First-principles data

A Si dangling bond (backed by three Si, a centre of the Pb family) near the interface of Si(110) surface covered with SiO2 (1.0 Å into the Si from interface 1) was studied in r2SCAN (remark: one site in one model; one charge is only metastable; the same calculation in HSE06 failed its lab check), where its (+1/0) charge transition level above the Si VBM equals -0.13 eV.

interstitial O near the interface of HfO2/SiO2 on Si(001) (1.1 Å into the amorphous SiO2 from interface 1, the upper (001) face of Si against SiO2, bonded to 2 Si at charge 0, bonded to 2 Si at charge -2) was studied in TASK (remark: one site in one model; the defect moves or rebonds away from this site; not converged with the cell's size; its depth differs with its charge; the same calculation in HSE06 missed its lab check), where its (0/-2) charge transition level above the Si VBM equals 0.87 eV.